r2SCAN run on Li2AgSnGe (Imma), no spin finished: density = 5.47 g/cm³, cohesive energy = 2.90 eV/atom, states at Fermi level = 0.20 per eV per atom
r²SCAN+rVV10 run on BaAl₂O(BO₃)₂ (#155) finished: density = 3.05 g/cm³, energy above competing phases = 45 meV/atom, cohesive energy = 6.60 eV/atom
r²SCAN+U run on Na7GaCr10O20 (R3m) finished: density = 4.54 g/cm³
r²SCAN+U+rVV10 run on Bi₂CuCoO₆ (#1) finished: density = 8.41 g/cm³, energy above competing phases = 38 meV/atom
r2SCAN run on Sc5Pd2Bi (I4/mcm) finished: density = 6.23 g/cm³, energy above competing phases = 35 meV/atom, cohesive energy = 4.51 eV/atom, states at Fermi level = 0.66 per eV per atom
r2SCAN run on calcium telluride (#194) finished: density = 4.24 g/cm³, cohesive energy = 4.06 eV/atom [experimental value: CaTe (B1, Fm-3m): density 4.33 g/cm³; CaTe (Fm-3m): cohesive energy 662 kJ/mol (heats of formation)]
r²SCAN+rVV10 run on Y₂ZnNiSe₅ (#1) finished: density = 5.12 g/cm³, energy above competing phases = 58 meV/atom, cohesive energy = 4.62 eV/atom, states at Fermi level = 0.06 per eV per atom
r2SCAN run on SrLa₂SnTe₂ (#164) finished: density = 5.63 g/cm³, energy above competing phases = 17 meV/atom, cohesive energy = 4.53 eV/atom, states at Fermi level = 0.04 per eV per atom
r2SCAN run on magnesia (#221) finished: density = 3.71 g/cm³, energy above competing phases = 810 meV/atom, cohesive energy = 4.44 eV/atom [experimental value: MgO (Fm-3m): density 3.5 g/cm³ (pore-free), cohesive energy 1000 kJ/mol (enthalpy of atomization)]
r²SCAN+rVV10 run on AlTaWO₇ (#14), spin polarization neglected finished: density = 7.88 g/cm³, cohesive energy = 6.90 eV/atom
r2SCAN run on Mn13Si2 (Cmmm) finished: density = 6.47 g/cm³, cohesive energy = 3.47 eV/atom, states at Fermi level = 0.604 per eV per atom
r2SCAN run on Li₃Nb₆O₁₁ (#164) finished: density = 5.38 g/cm³, energy above competing phases = 121 meV/atom, cohesive energy = 6.24 eV/atom, states at Fermi level = 0.04 per eV per atom
r2SCAN run on Ni₂TaSi (#139) finished: density = 10.78 g/cm³, energy above competing phases = 274 meV/atom, cohesive energy = 5.84 eV/atom, states at Fermi level = 0.67 per eV per atom
r2SCAN run on ThFe2SiC (Cmcm) finished: density = 8.57 g/cm³, energy above competing phases = -35 meV/atom, cohesive energy = 5.94 eV/atom, states at Fermi level = 0.14 per eV per atom
r2SCAN run on SrRh2Se4 (P21/m) finished: density = 5.98 g/cm³, energy above competing phases = 59 meV/atom, cohesive energy = 4.24 eV/atom
r²SCAN+rVV10 run on Ag₄PtSe₃ (#147) finished: density = 9.03 g/cm³, energy above competing phases = 39 meV/atom, cohesive energy = 3.54 eV/atom, states at Fermi level = 0.13 per eV per atom